DFT results

crystal & space group & case & method & result \\
\hline
Ni3RuSi8 & Pm-3m & - & optB88-vdW & enthalpy of formation -0.27 eV atom⁻¹ \\
rhombohedral ordered Ge$_{0.25}$Si$_{0.75}$ & R3m & (11-20) surface plane, 5.8 Å film, hydrogen-capped & MS2 & computed energy gap 1.95 eV \\